Task: estimate the PBEsol on HSE06 geometries result for Nb incorporated on the Hf sublattice adjacent to Ba incorporated on the Hf sublattice in monoclinic hafnia (P2$_1$/c) (charge 0, spin 1/2, about C1 symmetry, nucleus: Nb with 7 O at 1.82 to 2.28 Å, part of the defect, 4.68 Å from the atom with the most spin) (remark: not checked against measurements; this charge is never the stable one).
Answer: ⁹³Nb quadrupole coupling constant e²Qq/h 94.4 MHz

Task: estimate the r2SCAN+rVV10 result for a C atom (in CH6AlN2; bonded to 3 H and Al) of the adsorbed product of the step O-AlMe2* + N2H4 → O-AlMe(NHNH2)* + CH4 (earlier: AlMe3 monomer binds at O-H and loses Me as CH4) on α-cristobalite SiO2(101) with 4.9 single silanols per nm² (coverage 0.61 per nm²) (remark: the product may have lower forms).
Answer: C–H bond length 1.09 Å, C–Al bond length 1.94 Å and height above the topmost non-hydrogen atom of the adsorbate-free surface 2.4 Å